Crystal & Space group & Functional & Enthalpy of formation [eV per atom] \\
\hline
SrPdBN & P4/nmm & r2SCAN & -0.99 \\
Ba$_{10}$(O$_2$)(PO$_4$)$_6$ & No. 2 & PBE0 & -2.96 \\
Cs3RbSc12Hf8N24 & P-3m1 & r2SCAN & -1.83 \\
HgZnGa$_2$As$_2$Se$_2$ & No. 6 & r²SCAN+rVV10 & -0.48 \\
Hg$_2$HfBr$_6$ & No. 2 & r²SCAN+rVV10 & -1.06 \\
WRh3 & P63/mmc & r2SCAN & -0.28 \\
Sr$_3$Sc$_2$O$_5$F$_2$ & No. 139 & HSE06 & -3.48 \\
Ti$_4$Sb$_2$S$_{11}$ & No. 2 & r²SCAN+rVV10 & -1.11 \\